formula; symmetry; system; functional; remark; result
Pt; Fm-3m; in shear on (111) along [1-10], other stresses relaxed; r²SCAN; a lower, probably false magnetic state was set aside; lowest vibrational frequency of a small supercell strained 3.5% in shear (rigid translations removed, imaginary shown as negative) 1.99 THz
cubic C; Fd-3m; equitriaxial tensile stress state; r²SCAN; -; lowest phonon frequency at 14% mean linear strain (small-supercell wavevectors, translational modes excluded, negative if imaginary) 13.37 THz
cubic RuAl; Pm-3m; shear plane (123), shear direction [11-1], remaining stresses zero; r²SCAN; "run without spin, though a magnetic state lies lower at the highest stress; past the first instability in r2SCAN"; "lowest vibrational frequency of a small supercell strained 21% in shear (rigid translations removed, imaginary shown as negative) -2.56 THz; lowest vibrational frequency of a small supercell strained 24.5% in shear (rigid translations removed, imaginary shown as negative) -3.98 THz"
cubic Si; Fd-3m; under uniaxial strain perpendicular to (110), in-plane lattice parameters fixed; r²SCAN; -; lowest phonon frequency at 21% tensile strain (small-supercell wavevectors, translational modes excluded, negative if imaginary) 4.08 THz
hexagonal TaN; P-6m2; WC-type, uniaxial strain perpendicular to (11-20), lateral lattice parameters fixed; r²SCAN; -; lowest phonon frequency at 21% tensile strain (small-supercell wavevectors, translational modes excluded, negative if imaginary) 1.20 THz
cubic Cu; Fm-3m; shear plane (111), shear direction [-1-12], remaining stresses zero; r²SCAN; -; "lowest vibrational frequency of a small supercell strained 7% in shear (rigid translations removed, imaginary shown as negative) 2.81 THz; lowest vibrational frequency of a small supercell strained 10.5% in shear (rigid translations removed, imaginary shown as negative) 2.30 THz"
InP; F-43m; in shear on (111) along [1-10], other stresses relaxed; r²SCAN; -; lowest vibrational frequency of a small supercell strained 28% in shear (rigid translations removed, imaginary shown as negative) 1.22 THz
cubic Al; Fm-3m; shear plane (111), shear direction [11-2], remaining stresses zero; r²SCAN; past the first instability in r2SCAN; lowest vibrational frequency of a small supercell strained 17.5% in shear (rigid translations removed, imaginary shown as negative) -1.65 THz
cubic Ta; Im-3m; relaxed [100] tensile loading at a fixed hydrostatic pressure of 4 GPa, with the pressurized crystal as the stress and strain reference; r²SCAN; -; lowest phonon frequency at 15% tensile strain (small-supercell wavevectors, translational modes excluded, negative if imaginary) 1.30 THz
cubic NiAl; Pm-3m; equitriaxial tensile stress state; r²SCAN; past the first instability in r2SCAN; "lowest phonon frequency at 10% mean linear strain (small-supercell wavevectors, translational modes excluded, negative if imaginary) -0.61 THz; lowest phonon frequency at 12% mean linear strain (small-supercell wavevectors, translational modes excluded, negative if imaginary) -1.76 THz"
hexagonal ZrB2; P6/mmm; AlB2 structure, sheared on the (0001) plane in the [1-100] direction, all other stresses zero; r²SCAN; -; "lowest vibrational frequency of a small supercell strained 14% in shear (rigid translations removed, imaginary shown as negative) 4.04 THz; lowest vibrational frequency of a small supercell strained 21% in shear (rigid translations removed, imaginary shown as negative) 2.28 THz"
cubic Ge; Fd-3m; shear plane (111), shear direction [-1-12], remaining stresses zero; r²SCAN; past the first instability in r2SCAN; lowest vibrational frequency of a small supercell strained 24.5% in shear (rigid translations removed, imaginary shown as negative) 1.62 THz